1. BiCu (P63/mmc): PBE near-Fermi-level density of states (DOS, window half-width ≈ 0.2 eV) 0.399 states/eV per atom, Fermi-surface average of v_F 8.901 10⁵ m/s
2. WMo3Si8 (010) (Immm), t_film = 3.9 Å: PBE near-Fermi-level density of states (DOS, window half-width ≈ 0.2 eV) 1.067 states/eV per atom
3. Mo4Ag (Fmmm): PBE near-Fermi-level density of states (DOS, window half-width ≈ 0.2 eV) 0.653 states/eV per atom
4. Sn2Cr (P6222): PBEsol near-Fermi-level density of states (DOS, window half-width ≈ 0.2 eV) 0.703 states/eV per atom, spin polarization around the Fermi energy 14.12 %, maximum atom-resolved spin moment 2.495 Bohr magnetons
5. Fe2Ni (Cmme), (110) surface, 5.8 Å film: PBEsol near-Fermi-level density of states (DOS, window half-width ≈ 0.2 eV) 1.078 states/eV per atom, spin polarization around the Fermi energy -60.14 %, maximum atom-resolved spin moment 2.787 Bohr magnetons
6. zinc-blende GaBi (F-43m), (110) surface, 13.4 Å film: revPBE+D3(BJ) (remark: doubtful) near-Fermi-level density of states (DOS, window half-width ≈ 0.2 eV) 0.042 states/eV per atom
7. Ti2HfN3 (P-3m1): vdW-DF near-Fermi-level density of states (DOS, window half-width ≈ 0.2 eV) 0.352 states/eV per atom
8. NiPdSi (010) (Amm2), t_film = 5.6 Å: PBEsol near-Fermi-level density of states (DOS, window half-width ≈ 0.2 eV) 0.407 states/eV per atom
9. NiFeB2 (010) (P21/m), t_film = 9.0 Å: PBEsol (remark: doubtful) near-Fermi-level density of states (DOS, window half-width ≈ 0.2 eV) 0.486 states/eV per atom
10. Al4Co (10-11) (R-3m), t_film = 4.9 Å: PBE near-Fermi-level density of states (DOS, window half-width ≈ 0.2 eV) 0.535 states/eV per atom, spin polarization around the Fermi energy -0.84 %, maximum atom-resolved spin moment 0.883 Bohr magnetons
11. Sn2CuCoNb2 (11-20) (P3m1), t_film = 4.3 Å: PBEsol near-Fermi-level density of states (DOS, window half-width ≈ 0.2 eV) 0.977 states/eV per atom
12. WNb (010) (Cmmm), t_film = 6.8 Å: r2SCAN+SOC (remark: doubtful) near-Fermi-level density of states (DOS, window half-width ≈ 0.2 eV) 0.910 states/eV per atom
13. Fe3Si (111) (Pm-3m), t_film = 4.1 Å: PBE near-Fermi-level density of states (DOS, window half-width ≈ 0.2 eV) 1.095 states/eV per atom, spin polarization around the Fermi energy -53.97 %, maximum atom-resolved spin moment 2.268 Bohr magnetons
14. Ru2NbTa (110) (P4/mmm), t_film = 8.6 Å: rVV10 near-Fermi-level density of states (DOS, window half-width ≈ 0.2 eV) 0.973 states/eV per atom
15. CaGe (Cmcm): PBE near-Fermi-level density of states (DOS, window half-width ≈ 0.2 eV) 0.429 states/eV per atom
16. NbNi3 (Pmmn), (100) surface, 8.4 Å film: r2SCAN+rVV10 near-Fermi-level density of states (DOS, window half-width ≈ 0.2 eV) 0.716 states/eV per atom
17. In2Te3 (R-3m), sheet, 2 layers: r2SCAN+rVV10 near-Fermi-level density of states (DOS, window half-width ≈ 0.2 eV) 0.287 states/eV per atom
18. α-Nb2C (100) (Pnma), t_film = 21.7 Å: PBE near-Fermi-level density of states (DOS, window half-width ≈ 0.2 eV) 0.485 states/eV per atom
19. InHg2 (100) (I4/mmm), t_film = 7.3 Å: PBEsol near-Fermi-level density of states (DOS, window half-width ≈ 0.2 eV) 0.488 states/eV per atom
20. ZrHf2Se3Te3 (Cm): optB88-vdW near-Fermi-level density of states (DOS, window half-width ≈ 0.2 eV) 0.140 states/eV per atom
21. CsCl-type RuSi (110), t_film = 16.5 Å: PBEsol near-Fermi-level density of states (DOS, window half-width ≈ 0.2 eV) 0.310 states/eV per atom
22. AlGaAu (110) (P4mm), t_film = 6.5 Å: PBEsol near-Fermi-level density of states (DOS, window half-width ≈ 0.2 eV) 0.373 states/eV per atom
23. ε-Ti2N (100) (P42/mnm), t_film = 9.8 Å: PBE near-Fermi-level density of states (DOS, window half-width ≈ 0.2 eV) 1.027 states/eV per atom
24. Au (Fm-3m), (111) surface, 11.8 Å film: PBEsol near-Fermi-level density of states (DOS, window half-width ≈ 0.2 eV) 0.308 states/eV per atom
25. MoGeSi (I4mm): revPBE near-Fermi-level density of states (DOS, window half-width ≈ 0.2 eV) 0.129 states/eV per atom
26. TiHfN (100) (Pmn21), t_film = 4.7 Å: PW91 near-Fermi-level density of states (DOS, window half-width ≈ 0.2 eV) 1.020 states/eV per atom
27. PtNiSi2 (Pmc21), (010) surface, 11.5 Å film: LDA near-Fermi-level density of states (DOS, window half-width ≈ 0.2 eV) 0.487 states/eV per atom
28. ThCr2Si2-type SrCo2P2 (I4/mmm), (101) surface, 7.1 Å film: WC near-Fermi-level density of states (DOS, window half-width ≈ 0.2 eV) 0.530 states/eV per atom
29. TiAl4 (C2/m), (100) surface, 10.9 Å film: PBEsol near-Fermi-level density of states (DOS, window half-width ≈ 0.2 eV) 0.545 states/eV per atom
30. MoGe (10-10) (P6/mmm), t_film = 10.9 Å: PBE near-Fermi-level density of states (DOS, window half-width ≈ 0.2 eV) 0.592 states/eV per atom
31. ZrHf3N4 (100) (Imm2), t_film = 6.3 Å: PBE near-Fermi-level density of states (DOS, window half-width ≈ 0.2 eV) 0.600 states/eV per atom
32. Al6CuNi5 (010) (Cmmm), t_film = 6.1 Å: r2SCAN+rVV10 near-Fermi-level density of states (DOS, window half-width ≈ 0.2 eV) 0.451 states/eV per atom